{"formula": "(100)-oriented PbFCl-type BaFI surface", "case": "11.5 Å thick film", "xc": "GGA-PBE", "surface energy σ [J m-2]": 0.36}
{"formula": "(11-20)-oriented rhombohedral HgCdS₂ surface", "sg": "R3m, No. 160", "case": "8.4 Å thick film", "xc": "GGA-PBEsol", "remark": "doubtful: it includes the strain energy of another functional's geometry", "surface energy σ [J m-2]": 0.31}
{"formula": "(001)-oriented monoclinic Al₃Rh₂Ir surface", "sg": "C2/m, No. 12", "case": "12.6 Å thick film", "xc": "PET-OMat-S (machine-learned potential)", "surface energy σ [J m-2]": 1.70}
{"formula": "(100)-oriented θ-Al₂O₃ surface", "sg": "C2/m, No. 12", "case": "17.4 Å thick film", "xc": "GGA-PBEsol", "remark": "doubtful: it includes the strain energy of another functional's geometry", "surface energy σ [J m-2]": 0.79, "lab value": "Al2O3 (phase not stated): mean surface energy 0.905 J/m² (face)"}
{"formula": "(11-20)-oriented trigonal GaInNAs surface", "sg": "P3m1, No. 156", "case": "3.7 Å thick film", "xc": "r2SCAN meta-GGA", "surface energy σ [J m-2]": 0.52}
{"formula": "(001)-oriented rock-salt HfC surface", "case": "18.6 Å thick film", "xc": "GGA-PBE", "surface energy σ [J m-2]": 1.72, "lab value": "HfC (phase not stated): mean surface energy 1.825 J/m² (1773 K, multiphase equilibrium)"}
{"formula": "(010)-oriented monoclinic NiCoGeSi surface", "sg": "P2₁/m, No. 11", "case": "8.1 Å thick film", "xc": "GGA-PBEsol", "surface energy σ [J m-2]": 2.07}
{"formula": "(010)-oriented orthorhombic MoWSi₄ surface", "sg": "Cmmm, No. 65", "case": "3.9 Å thick film", "xc": "SevenNet-0 (machine-learned potential)", "surface energy σ [J m-2]": 1.54}
{"formula": "(11-20)-oriented delafossite CuLaO₂ surface", "case": "3.8 Å thick film", "xc": "r2SCAN meta-GGA", "surface energy σ [J m-2]": 0.73}
{"formula": "(010)-oriented monoclinic NaHS surface", "sg": "P2₁/m, No. 11", "case": "9.0 Å thick film", "xc": "GGA-PBEsol", "surface energy σ [J m-2]": 0.28}
{"formula": "AlSb", "sg": "F-43m", "case": "(110) surface, 6.5 Å film", "xc": "GGA-PBEsol", "surface energy σ [J m-2]": 0.66}
{"formula": "rock-salt AgCl", "sg": "Fm-3m", "case": "(001) surface, 14.0 Å film", "xc": "GGA-PBE", "surface energy σ [J m-2]": 0.12}
{"formula": "Ir4Pd", "sg": "C2/m", "case": "(100) surface, 4.0 Å film", "xc": "GGA-PBE", "surface energy σ [J m-2]": 2.58}
{"formula": "CSi3", "sg": "P3m1", "case": "(11-20) surface, 11.8 Å film", "xc": "GGA-PBEsol", "surface energy σ [J m-2]": 0.58}
{"formula": "(11-20)-oriented rhombohedral ScInO₃ surface", "sg": "R3c, No. 161", "case": "5.5 Å thick film", "xc": "DFT-LDA", "remark": "doubtful: it includes the strain energy of another functional's geometry", "surface energy σ [J m-2]": 1.60}
{"formula": "(101)-oriented tetragonal MnSi₂ surface", "sg": "I4/mcm, No. 140", "case": "3.6 Å thick film", "xc": "GGA-PBE", "remark": "doubtful", "surface energy σ [J m-2]": 1.62}
{"formula": "YScInN3", "sg": "C2/m", "case": "(100) surface, 4.9 Å film", "xc": "GGA-PBEsol", "surface energy σ [J m-2]": 2.69}
{"formula": "(11-20)-oriented rhombohedral HfTiCN surface", "sg": "R3m, No. 160", "case": "6.3 Å thick film", "xc": "r²SCAN+SOC", "remark": "doubtful: it includes the strain energy of another functional's geometry", "surface energy σ [J m-2]": 3.30}
{"formula": "(11-20)-oriented hexagonal AlAg surface", "sg": "P-6m2, No. 187", "case": "5.9 Å thick film", "xc": "MACE-MPA-0 (machine-learned potential)", "surface energy σ [J m-2]": 0.79}
{"formula": "(110)-oriented zinc-blende BiGa surface", "case": "13.4 Å thick film", "xc": "GGA-PBEsol", "surface energy σ [J m-2]": 0.43}
{"formula": "(001)-oriented tetragonal Cu₂Ni surface", "sg": "I4/mmm, No. 139", "case": "15.8 Å thick film", "xc": "GGA-PBE", "remark": "doubtful: it includes the strain energy of another functional's geometry", "surface energy σ [J m-2]": 1.46}
{"formula": "(11-20)-oriented hexagonal NbCrC₂ surface", "sg": "P-6m2, No. 187", "case": "7.3 Å thick film", "xc": "MACE-MPA-0 (machine-learned potential)", "surface energy σ [J m-2]": 2.10}
{"formula": "galena (PbS)", "sg": "Fm-3m, No. 225", "case": "(001) facet, 17.7 Å thick film", "xc": "r²SCAN+rVV10", "remark": "doubtful: it includes the strain energy of another functional's geometry", "surface energy σ [J m-2]": 0.34}
{"formula": "(0001)-oriented rhombohedral Cu₃AgO₂ surface", "sg": "R-3m, No. 166", "case": "12.5 Å thick film", "xc": "DFT-LDA", "remark": "doubtful: it includes the strain energy of another functional's geometry", "surface energy σ [J m-2]": 0.53}
{"formula": "CsTlClI", "sg": "P4mm", "case": "(110) surface, 17.1 Å film", "xc": "MACE-MPA-0+D3(BJ) (machine-learned potential)", "surface energy σ [J m-2]": 0.17}
{"formula": "Lu2Si2O7", "sg": "C2/m", "case": "(110) surface, 5.3 Å film", "xc": "r2SCAN meta-GGA", "remark": "doubtful: it includes the strain energy of another functional's geometry", "surface energy σ [J m-2]": 1.31}
{"formula": "(100)-oriented monoclinic TiZrO₄ surface", "sg": "C2/m, No. 12", "case": "12.1 Å thick film", "xc": "GGA-PBEsol", "surface energy σ [J m-2]": 0.83}
{"formula": "(110)-oriented tetragonal Ru₂NbTi surface", "sg": "P4/mmm, No. 123", "case": "8.6 Å thick film", "xc": "GGA-PBE", "remark": "doubtful: it includes the strain energy of another functional's geometry", "surface energy σ [J m-2]": 2.18}
{"formula": "(100)-oriented RuB2-type OsB₂ surface", "case": "8.7 Å thick film", "xc": "r2SCAN meta-GGA", "remark": "doubtful: it includes the strain energy of another functional's geometry", "surface energy σ [J m-2]": 2.53}
{"formula": "(110)-oriented tetragonal Zn₂CuAg surface", "sg": "P4/mmm, No. 123", "case": "6.4 Å thick film", "xc": "GGA-PBE", "surface energy σ [J m-2]": 0.96}
{"formula": "(100)-oriented tetragonal Ga₃Ir surface", "sg": "P4₂/mnm, No. 136", "case": "16.2 Å thick film", "xc": "GGA-PBEsol", "surface energy σ [J m-2]": 1.60}
{"formula": "(11-20)-oriented hexagonal close-packed Zn surface", "case": "9.2 Å thick film", "xc": "DFT-LDA", "remark": "doubtful: it includes the strain energy of another functional's geometry", "surface energy σ [J m-2]": 1.45, "lab value": "Zn (hcp, P63/mmc): mean surface energy 0.8 J/m²"}